Simulation summary

optB88-vdW//rev-vdW-DF2 run on reaction Mo(CH2CHCH2)Cp(CO)2* → Mo(CH2CHCH)Cp(CO)2* + H* on Mo(110) precovered with 1.7 CH2CHCH2 per nm², in-plane cell area 1.75 nm² (remark: the same calculation in rev-vdW-DF2 missed its lab check on clean surfaces' barriers; an adsorbed state may be short-lived) finished: ETS − EIS, with the adsorbed reactant as initial state = 0.49 eV